Computed values

We ran LAK on r²SCAN geometries on a Ga atom (bonded to 4 O; 3.97 Å from the defect) at an O vacancy holding two H (charge 0; as two H on metals; the missing O was bonded to 2 Ga and 1 Zn; nearest metals Ga at 1.7 Å, Ga at 2.9 Å, Ga at 3.1 Å, Zn at 3.6 Å and Ga at 3.7 Å) in amorphous Ga-Zn-O with Ga:Zn = 1:1 (remark: such values missed their lab check; a learned potential made the glass; includes a lasting rearrangement of the glass) and found that its ⁷¹Ga NMR quadrupolar coupling parameter C_Q is -11.3 MHz. When a near-interfacial Si DB (back bonds to 2 O and 1 Si) in the SiO2/Si0.75Ge0.25(110) structure with Si0.75Ge0.25 constrained in-plane to the Si lattice (1.4 Å into the amorphous SiO2 from interface 1, total charge -1, reaction: Si-H → H in one of that atom's back bonds) is calculated with HISS (remark: one path at one site in one model; the bonds that change differ from those named; the reactants have a lower arrangement; the same calculation in HSE06 missed its lab check), the energy of the initial state relative to the neutral passivated site alone and an electron at the conduction edge of Si0.75Ge0.25 is 2.69 eV. We ran r²SCAN on the O-site F dopant in a-InGaZnO4 (oxygen site, original nearest neighbors: Zn 1.91 Å, In 2.16 Å, In 2.16 Å, In 2.29 Å) (remark: a learned potential made the glass; not checked against measurements; one site in one model) and found that its Fermi level, counted upwards from the conduction band minimum, at which the ion takes two electrons and parts into a neutral O vacancy and a distant ion (charge +1) is 0.90 eV. When the first transition state in the aqueous cleavage of the Si-C bond of Si(OH)3-CH2F (a cluster model of a low-k film, as made or after a plasma) by water (3 further explicit waters, in pure water, associative path; at this point: Si-O forms and 2 H transfers) is calculated with ωB97M-V/SMD//B3LYP-D4, the Wiberg index of the scissile Si–C bond to the leaving group is 0.70, the central Si atomic charge (IAO) is 1.77 e, the q_IAO(leaving C) is -0.39 e and the Si-O WBO (bond being formed) is 0.49. We ran r²SCAN on one boron atom introduced into the amorphous W2N structure (in one cell, at the most stable site, with nearby atoms W 2.23, W 2.23, W 2.24, W 2.25, W 2.29, W 2.36, W 2.53 Å away, without zero-point energy) (remark: not checked against measurements; a learned potential made the glass) and found that its per-atom solution energy at the ground-state site, relative to α-rhombohedral boron is -2.11 eV. When RuSi (Pm-3m) (in hydrostatic tension) is calculated with r²SCAN, the interatomic distance of the most elongated Ru-Si neighbor pair at 0% average linear strain is 2.523 Å, the interatomic distance of the most elongated Ru-Si neighbor pair at 0.8% average linear strain is 2.543 Å, the interatomic distance of the most elongated Ru-Si neighbor pair at 2% average linear strain is 2.573 Å and the interatomic distance of the most elongated Ru-Si neighbor pair at 4% average linear strain is 2.624 Å. We ran PBEsol ΔSCF on r²SCAN+rVV10 geometries on a surface O atom (bonded to Al, and to W of the adsorbate; 0.5 Å below the adsorbate-free surface's top heavy atom) beside the adsorbed product of the step O-H* + WF6 → O-WF5* + HF on amorphous Al2O3 with a surface OH density of 7.2 nm⁻² (areal coverage of 0.90 per square nanometer) (remark: its lab check passed, but had no case like this; one small patch, and a learned potential made the glass; the surface is metastable, as it has a lower form; the product may have lower forms) and found that its binding energy E_b of the oxygen 1s level with respect to the vacuum level of the surface without adsorbates (calibrated to one measured line) is 537.06 eV and its E_B(O 1s) − E_B(substrate O 1s) is 1.02 eV. We ran r²SCAN on a complex of Au on a lattice site and an interstitial C atom in c-silicon (M_tot = 2 μ_B at q = +1, M_tot = 1 μ_B at q = 0) (remark: the same atoms are lower as another defect; the spin is unsure; from an extrapolated curve; such barriers missed their lab check, and real ones can be far lower) and found that its electron capture barrier E_b (classical, CCD, initial charge state q = +1) is 1.25 eV. When the reaction Ir(MeCp)(cod)* → Ir(cyclo[CCH2CH2CHCHCH2CH2CH])(MeCp)* + H* on Ir(211) (cod: 1,5-cyclooctadiene) is calculated with harmonic transition-state theory on rev-vdW-DF2 (remark: this method missed its lab check on barriers; an adsorbate's ring lies on the surface, and has nearly left its metal), the log10 of the forward rate constant in s⁻¹ at 200 °C is 10.7, the log10 of the forward rate constant in s⁻¹ at 300 °C is 11.1, the log10 of the forward rate constant in s⁻¹ at 400 °C is 11.4 and the common logarithm of the rate constant of the back reaction in s⁻¹ per site, at 300 °C and unit coverages is -3.1. When a Sn dopant on an O site in iridium oxide (IrO2) (No. 136) (rich limits from the elemental reference phases or the onset of spontaneous vacancy formation, neglecting secondary compound phases) is calculated with r²SCAN (remark: not checked against measurements), the dissolution energy of Sn from bulk Sn (Ir-rich) is 4.84 eV and the dissolution energy of Sn from bulk Sn (O-rich) is 6.27 eV. We ran rev-vdW-DF2 on RuCl2 adsorbed on RuAl(110) exposing both Al and Ru atoms (remark: this method missed its lab check) and found that its energy of formation from Ru(s), HCl(g) and H2(g) is -1.30 eV. We ran ωB97M-V//r²SCAN+rVV10 on the reaction Zr(OiPr)2* + iPrOH(g) → Zr(OiPr)3* + H* (on O) at a top Zr atom (originally bonded to 6 O) on uncovered monoclinic ZrO2 (-111) (A = 1.33 nm² per surface cell) (remark: not checked against measurements; a state may be metastable; crowded by its periodic images) and found that its ΔE_rxn for the ligand-uptake step is -0.62 eV. When Sc on Hf's site in HfN (Fm-3m) (rich limits set by the pure elements or spontaneous vacancies, ignoring other compounds) is calculated with r²SCAN (remark: not checked against measurements), the dissolution energy of Sc from bulk Sc (Hf-rich) is -1.51 eV and the dissolution energy of Sc from bulk Sc (N-rich) is -2.39 eV. When polar orthorhombic (Pca21) Hf0.5Zr0.5O2 with Y on 6.25% of the cation sites and W on 3.12% of the cation sites (unstressed, a single quasi-random Zr15Hf14Y2WO64 supercell, uniform P reversal in which polar and spacer layers trade places) is calculated with r²SCAN (remark: not checked against measurements), the activation barrier for ferroelectric switching is 42.5 meV per formula unit, the energy difference between the reversed and initial states at fixed dopant positions is 0.7 meV per formula unit and the P_s = ΔP/2 along the c axis is 50.7 μC/cm². We ran rev-vdW-DF2 on the reaction Ni(tmeda)Cl2(g) + 1/2 CH3OH(g) → Ni(s) + tmeda(g) + 1/2 CO(g) + 2 HCl(g) (tmeda: tetramethylethylenediamine) (remark: this method missed its lab check, putting depositions too far uphill) and found that its electronic contribution to the reaction energy is 1.44 eV, its Δ_rG at 200 °C, p_i = 1 bar for every gas is -0.37 eV, its Δ_rG at 300 °C, p_i = 1 bar for every gas is -0.68 eV and its Δ_rG at 400 °C, p_i = 1 bar for every gas is -0.99 eV. When the etch step (*Ge)3GeBr + HF(g) → (*Ge)3GeF + HBr(g) (HF replacing Br) on Br-terminated Ge(111) with one Br per top-layer Ge atom (A = 1.25 nm² per surface cell) is calculated with HSE06-D3(BJ)//r²SCAN+rVV10 (remark: not checked against measurements), the E_ads of the reactant prior to reaction (more negative = stronger binding) is -0.17 eV, the reaction energy ΔE = E(separated products) − E(separated reactants) is 0.72 eV, the reaction energy to the adsorbed products, referenced to the separated reactants, excluding desorption is 0.40 eV and the energy of the desorbed gaseous product relative to its adsorbed state is 0.32 eV.